Simulation summary

LC-ωPBE-D3(BJ)/SMD//B3LYP-D4 gives Ge-Si bond breaking by H2O in the water-solvated Ge(SiH₃)(OH)F-SiH₃ cluster model of SiGe (3 further explicit waters, in pure water, an alternative to the lowest path found, direct path with no adduct) (remark: this method missed its lab check; ωB97M-V's barriers for Ge and SiGe are far above those from measured etch rates) a maximum Gibbs energy rise from the reactants or any minimum to a later transition state at 25 °C of 166.6 kJ mol⁻¹.
ωB97M-V/C-PCM//B3LYP-D4 gives Mo-O bond breaking by OH⁻(aq) in MoO₃ modeled as a MoO₂(OH)-OMoO₂OH cluster (3 further explicit waters, etchant at 1 mol/L, hydrolysis) (remark: this method missed its lab check; the metal has fewer neighbors than in many solids, so may react far more easily than its film; the metal may hold too few waters; ωB97M-V's barriers on metals are below measured ones; forms with a further bridge, which can be much lower, were left out) a maximum Gibbs energy rise from the reactants or any minimum to a later transition state at 25 °C of 38.9 kJ mol⁻¹ and a log10 of the Eyring rate constant per bond (s⁻¹) at 25 °C and 1 M etchant of 6.0.
LC-ωPBE-D3(BJ)/SMD//B3LYP-D4 predicts that the aqueous cleavage of the Si-O bond of SiF3-OSn(OH)3 (a cluster model of a silicate of Sn) by H3PO4 (3 further explicit waters, etchant at 1 mol/L, associative path) (remark: this method missed its lab check; the metal has fewer neighbors than in many solids, so may react far more easily than its film; the metal may hold too few waters; forms with a further bridge, which can be much lower, were left out) has a maximum Gibbs energy rise from the reactants or any minimum to a later transition state at 25 °C of 35.7 kJ mol⁻¹ and a log10 of the Eyring rate constant per bond (s⁻¹) at 25 °C and 1 M etchant of 6.5.
ωB97M-V/C-PCM//B3LYP-D4 predicts that the aqueous cleavage of the Si-C bond of Si(OSiH3)2(OH)-CH3 (a cluster model of a low-k organosilicate) by water (helped by ethylenediamine) (3 further explicit waters, etchant at 1 mol/L, associative path) (remark: this method missed its lab check) has a maximum Gibbs energy rise from the reactants or any minimum to a later transition state at 25 °C of 152.6 kJ mol⁻¹ and a log10 of the Eyring rate constant per bond (s⁻¹) at 25 °C and 1 M etchant of -13.9.
ωB97M-V/SMD//B3LYP-D4 predicts that Si-N bond breaking by acid hydrolysis (H₃O⁺ in water, Si3N4 cluster model Si(NH₂)₂(OH)-NHSiH₃) (4 further explicit waters, etchant at 1 mol/L, a second alternative to the lowest path found, associative path) (remark: this method missed its lab check; ωB97M-V's Si-N barriers are far below those from measured etch rates) has a maximum Gibbs energy rise from the reactants or any minimum to a later transition state at 25 °C of 72.3 kJ mol⁻¹.
r2SCAN-D4/SMD//B3LYP-D4 predicts that the aqueous etch step in which water breaks the Si-H bond of SiH₂(SiH₃)-H (cluster model for silicon) with the aid of H₃PO₄ (3 further explicit waters, etchant at 1 mol/L, direct path with no adduct) (remark: this method missed its lab check) has a maximum Gibbs energy rise from the reactants or any minimum to a later transition state at 25 °C of 118.7 kJ mol⁻¹ and a log10 of the Eyring rate constant per bond (s⁻¹) at 25 °C and 1 M etchant of -8.0.
ωB97M-V/C-PCM//B3LYP-D4 gives Si-N bond breaking by OH⁻(aq) in SiBN modeled as a SiF₃-NHBH₂ cluster (3 further explicit waters, etchant at 1 mol/L, associative path) (remark: this method missed its lab check; ωB97M-V's Si-N barriers are far below those from measured etch rates) a maximum Gibbs energy rise from the reactants or any minimum to a later transition state at 25 °C of 98.4 kJ mol⁻¹ and a log10 of the Eyring rate constant per bond (s⁻¹) at 25 °C and 1 M etchant of -4.4.
LC-ωPBE-D3(BJ)/SMD//B3LYP-D4 predicts that OH⁻-mediated Hf–O bond cleavage in the Hf(OSiH₃)₂(OH)-OSiH₃ cluster model of hafnium silicate in aqueous solution (3 further explicit waters, etchant at 1 mol/L, hydrolysis) (remark: this method missed its lab check; the metal has fewer neighbors than in many solids, so may react far more easily than its film; the metal may hold too few waters; ωB97M-V's barriers on metals are below measured ones; forms with a further bridge, which can be much lower, were left out) has a maximum Gibbs energy rise from the reactants or any minimum to a later transition state at 25 °C of 56.9 kJ mol⁻¹ and a log10 of the Eyring rate constant per bond (s⁻¹) at 25 °C and 1 M etchant of 2.8.
ωB97M-V/C-PCM//B3LYP-D4 gives aqueous Al-P scission with HBr as the etching species (AlCl₂(H₂O)-PH₂ cluster for AlP) (3 further explicit waters, etchant at 1 mol/L, its parts already together, a path on which the metal first binds the new group) (remark: this method missed its lab check; the metal has fewer neighbors than in many solids, so may react far more easily than its film; the metal may hold too few waters; ωB97M-V's barriers on metals are below measured ones) a maximum Gibbs energy rise from the reactants or any minimum to a later transition state at 25 °C of 46.0 kJ mol⁻¹ and a common logarithm of the transition-state theory (TST) rate per bond per second with 1 molar pre-associated etchant at 25 °C of 4.7.
r2SCAN-D4/SMD//B3LYP-D4 gives Si-Ge bond breaking by H2O in the water-solvated Si(OH)₃-Ge(GeH₃)₃ cluster model of SiGe (3 further explicit waters, in pure water, an alternative to the lowest path found, associative path) (remark: this method missed its lab check; ωB97M-V's barriers for Ge and SiGe are far above those from measured etch rates) a maximum Gibbs energy rise from the reactants or any minimum to a later transition state at 25 °C of 59.9 kJ mol⁻¹.
ωB97M-V/SMD//B3LYP-D4 predicts that aqueous Hf-O scission with H₃PO₄ as the etching species (Hf(OH)₃-OHf(OH)₃ cluster for HfO₂) (2 further explicit waters, etchant at 1 mol/L, a path on which the metal first binds the new group) (remark: this method missed its lab check; the metal has fewer neighbors than in many solids, so may react far more easily than its film; the metal may hold too few waters; ωB97M-V's barriers on metals are below measured ones; forms with a further bridge, which can be much lower, were left out) has a maximum Gibbs energy rise from the reactants or any minimum to a later transition state at 25 °C of 52.0 kJ mol⁻¹ and a log10 of the Eyring rate constant per bond (s⁻¹) at 25 °C and 1 M etchant of 3.7.
PBE0-D3(BJ)/SMD//B3LYP-D4 gives the aqueous cleavage of the Si-O bond of Si(CH2CH2CF3)(OH)2-OSiH3 (a cluster model of a low-k film or a silane's monolayer) by OH⁻ (3 further explicit waters, etchant at 1 mol/L, associative path) (remark: this method missed its lab check) a maximum Gibbs energy rise from the reactants or any minimum to a later transition state at 25 °C of 59.1 kJ mol⁻¹ and a log10 of the Eyring rate constant per bond (s⁻¹) at 25 °C and 1 M etchant of 2.4.